First-principles data

DD-PBE0 on HSE06 geometries predicts that interstitial Na in α-quartz SiO2 (q = 0, S = 1/2, approximately C1 symmetry) (remark: this charge is never the stable one) has a total spin population on the Na atoms of 0.00 electrons, a total spin population on the O atoms of 0.40 electrons and a total spin population on the Si atoms of 0.60 electrons.